Computed values

At the r2SCAN+D3(BJ) level, neutral indium on the magnesium site (13-fold site) in hexagonal In2Mg6Zn (P-62m) (supercell of 27 atoms) shows a near-Fermi-level density of states (DOS, window half-width ≈ 0.4 eV) of 0.363 states/eV per atom.

According to HSE06 hybrid DFT, trigonal BCPd6 (P312) has a near-Fermi-level density of states (DOS, window half-width ≈ 0.4 eV) of 0.290 states/eV per atom.

At the BEEF-vdW level, a neutral vacant copper site in tetragonal Ca2CuIrN (P4/mmm) (supercell of 30 atoms) shows a near-Fermi-level density of states (DOS, window half-width ≈ 0.4 eV) of 0.387 states/eV per atom.

At the HSE12s level, a neutral vacant arsenic site in cubic AsBi3Ga4 (P-43m) (supercell of 32 atoms) shows a near-Fermi-level density of states (DOS, window half-width ≈ 0.4 eV) of 0.355 states/eV per atom.

According to HSE06 hybrid DFT, a neutral vacant nickel site (5-fold site) in hexagonal Ni5Si3 (P63/mcm) (supercell of 32 atoms) (remark: doubtful: the average over energy may be far from the value at the Fermi level itself, and can even change the other way) has a near-Fermi-level density of states (DOS, window half-width ≈ 0.4 eV) of 0.253 states/eV per atom.

According to r2SCAN+SOC, an indium-for-aluminum substitution (site 1 of 3) in tetragonal Al4IrPt3Y2 (P-4m2) (1 in every 16 substituted) has a near-Fermi-level density of states (DOS, window half-width ≈ 0.4 eV) of 0.487 states/eV per atom.

At the DFT-LDA level, orthorhombic BiNiZr (Pmma) shows a near-Fermi-level density of states (DOS, window half-width ≈ 0.4 eV) of 0.684 states/eV per atom.

According to SG4, a sulfur-for-tellurium substitution (site 1 of 4) in trigonal HfTa2Te8Zr (P-3m1) (1 in every 24 substituted) has a near-Fermi-level density of states (DOS, window half-width ≈ 0.4 eV) of 0.502 states/eV per atom.

At the r2SCAN+SOC level, P substituting for S (next to 2 Mo and 1 Ta) in a sheet of TaMoS2Se2 (1 in 12) shows a near-Fermi-level density of states (DOS, window half-width ≈ 0.4 eV) of 0.383 states/eV per atom.

At the HSE06 hybrid DFT level, a neutral vacant barium site (next to 4 Ir and 4 Sn) in tetragonal Ba2Ir2SiSn (P4mm) (supercell of 24 atoms) shows a near-Fermi-level density of states (DOS, window half-width ≈ 0.4 eV) of 0.449 states/eV per atom.

At the SG4 level, a neutral fluorine interstitial defect in trigonal AlIn5N3P3 (P3m1) (supercell of 36 atoms) shows a near-Fermi-level density of states (DOS, window half-width ≈ 0.4 eV) of 0.131 states/eV per atom.

At the PBEsol+D3(BJ)-ATM level, a neutral vacant sulfur site in tetragonal PSU (P4/nmm) (supercell of 24 atoms) shows a near-Fermi-level density of states (DOS, window half-width ≈ 0.4 eV) of 1.711 states/eV per atom, a near-EF spin polarization of 58.27 %, a net magnetic moment of the simulation cell (spin only) of 16.56 μ_B and a largest atomic spin magnetic moment of 1.782 μ_B.

According to r2SCAN+SOC, 6R-TaSe2 (R3m) has a near-Fermi-level density of states (DOS, window half-width ≈ 0.4 eV) of 0.526 states/eV per atom.

At the r2SCAN+SOC level, neutral silver on the aluminum site (site 1 of 3) in orthorhombic AgAl3Cu4 (Pmma) (supercell of 32 atoms) shows a near-Fermi-level density of states (DOS, window half-width ≈ 0.4 eV) of 0.225 states/eV per atom.

At the rVV10 level, a neutral vacant hafnium site (site 3 of 3) in trigonal Hf3S2Se8Ti2 (P3m1) (supercell of 45 atoms) shows a near-Fermi-level density of states (DOS, window half-width ≈ 0.4 eV) of 0.313 states/eV per atom.

At the r2SCAN+rVV10 level, neutral iridium on the titanium site in tetragonal CrIrTi2 (P4/mmm) (supercell of 32 atoms) (remark: doubtful: the cells may be in different spin or electronic states, so their differences needn't come from the stated change) shows a near-Fermi-level density of states (DOS, window half-width ≈ 0.4 eV) of 0.622 states/eV per atom and a net magnetic moment of the simulation cell (spin only) of 6.332 μ_B.